Simulation summary

Si7C (space group P3m1) was studied in MACE-MPA-0 (machine-learned potential), where its mixing energy relative to C and Si in the P63/mmc structure equals 204.7 meV/atom. P incorporated on the O sublattice in portlandite (CaH2O2) (1 out of 12) was studied in r2SCAN+D3(BJ), where its total spin magnetic moment of the cell equals 0.999 μB and its highest spin magnetic moment among all atomic sites equals 0.384 μB.